r2SCAN gives rhombohedral ZnHg3STe3 [R3m] a volume of 31.4 Å³ per atom.